Calculated properties

## MoSi in P2₁3
r²SCAN results
theoretical band gap: 0.00 eV

## AsHgS₃W₂ in P6̄m2
HSE06 results
theoretical least direct gap: 1.12 eV
density: 6.25 g/cm³
energy above competing phases: 38 meV/atom

## thallium(I) hexafluorosilicate in Fm3̄m, gap: HSE06, wavelength: 589, thickness: 500
r²SCAN results
theoretical Kane energy of the transition across the least direct gap: 4.21 eV

## AuCsTe in Pmma
r2SCAN+rVV10 results
formation energy: -0.79 eV/atom